r²SCAN on HSE06 geometries predicts that interstitial C in zinc-blende GaAs in F-43m (charge 0, spin 1, about Cs symmetry, nucleus: As with 1 C at 1.84 Å and 2 Ga at 2.41 Å, 1.84 Å from the atom with the most spin) has a quadrupole coupling eQVzz/h of ⁷⁵As of 76.4 MHz and a net spin on the atom (in its Voronoi cell) of 0.618 electrons.
PBEsol on HSE06 geometries predicts that As on Si's site next to interstitial F in α-quartz SiO2 in P3221 (charge +1, spin 1/2, about C1 symmetry, nucleus: As with 4 O at 1.68 to 1.69 Å, part of the defect, 2.35 Å from the atom with the most spin) has a quadrupole coupling eQVzz/h of ⁷⁵As of 30.3 MHz and a net spin on the atom (in its Voronoi cell) of -0.003 electrons.